DFT results

Within WC, anatase HfO2 is found to have a calculated Eg of 4.50 eV. Measurements on HfO2 (phase not stated) find a band gap of 6.0 eV (gate oxide).